DFT results

Formula	Space group	System	Theory	Remark	Result
4H-silicon carbide	#186	C–H complex (C_i–H_i), 4H polytype, charge 0, Cs symmetry, local vibrational mode: the 3rd highest of 7, shared by the defect's C and H	r2SCAN meta-GGA	-	KE(defect C)/KE(mode) 0.42; modal kinetic energy fraction (one C at 1.40 Å from the defect C) 0.40; KE(defect H)/KE(mode) 0.17; vibration angle of the defect's C atom with respect to the c-axis 64 °
baddeleyite-type hafnia	-	vacancy–H complex (V_O–H_i), charge +1, at a 3-fold site of O, C1 symmetry, local vibrational mode: the highest of 2	r2SCAN meta-GGA	the H fills the vacancy	KE(defect H)/KE(mode) 0.98
monoclinic gallium(III) oxide	-	In–H complex (In_Ga–H_i), charge +1, at a 6-fold site of Ga, C1 symmetry, local vibrational mode: the 3rd highest of 3, a bend or wag of H across its bond to O	r2SCAN meta-GGA	may lie within the host's longitudinal optical band	KE(defect H)/KE(mode) 0.79; fraction of the mode's kinetic energy on one O atom 1.00 Å from the defect H atom 0.11
AlAs (aluminum arsenide)	-	O–Si complex (O_As–Si_Al), charge +1, C3v symmetry, local vibrational mode: the 4th highest of 5, in a phonon gap	r2SCAN meta-GGA	-	KE(defect Si)/KE(mode) 0.59; KE(As)/KE(mode) for As at 2.37 Å from defect Si (maximum over 3 such atoms) 0.10; mode kinetic energy fraction on As at 2.37 Å from the defect Si atom (2nd highest value among 3 such neighbors) 0.10; fractional contribution to the mode's kinetic energy from the 3rd largest contributor of 3 arsenic atoms 2.37 Å from the defect's silicon 0.10; angle between ⟨111⟩ and the displacement of the defect Si atom 0 °
GaN (gallium nitride)	-	Ge–Li complex (Ge_Ga–Li_Ga), charge -1, Cs symmetry, local vibrational mode: the 5th highest of 8, mainly a stretch of N-Li, in a phonon gap	r2SCAN meta-GGA	-	fraction of the mode's kinetic energy on one N atom 2.08 Å from the defect Li atom 0.49; KE(defect Li)/KE(mode) 0.35; fractional contribution to the mode kinetic energy from a N atom in the neighbourhood of the defect 0.03; vibration angle of the defect's Li atom with respect to the c-axis 74 °
β-silicon nitride	-	Mg-on-Si substitution (Mg_Si), charge 0, Cs symmetry, local vibrational mode: the 4th highest of 6, mostly of atoms other than the defect's Mg, in a phonon gap	r2SCAN meta-GGA	-	fraction of the mode's kinetic energy on one N atom 1.96 Å from the defect Mg atom 0.55; KE(defect Mg)/KE(mode) 0.06
α-quartz silica	-	C–Zr complex (C_Si–Zr_Si), charge 0, C1 symmetry, local vibrational mode: the 5th highest of 5, mostly of atoms other than the defect's C, in a phonon gap	r2SCAN meta-GGA	the structure may be metastable in r2SCAN; may lie within the host's longitudinal optical band	fraction of the mode's kinetic energy on one O atom 1.42 Å from the defect C atom 0.31; fraction of the mode's kinetic energy on an O atom 1.39 Å from the defect's C (larger fraction of 2 such atoms) 0.23; fractional contribution of a nearby silicon atom to the kinetic energy of the mode (greater of 2 such contributions) 0.15; fractional contribution of a nearby silicon atom to the kinetic energy of the mode (lesser of 2 such contributions) 0.13; KE(defect C)/KE(mode) 0.06; KE(O)/KE(mode) for O at 1.39 Å from defect C (lower ratio of 2 such atoms) 0.03
alpha-aluminum oxide	-	vacancy–H complex (V_O–H_i), charge +1, C2 symmetry, local vibrational mode: the 2nd highest of 3	r2SCAN meta-GGA	the H fills the vacancy	KE(defect H)/KE(mode) 0.93; vibration angle of the defect's H atom with respect to the c-axis 90 °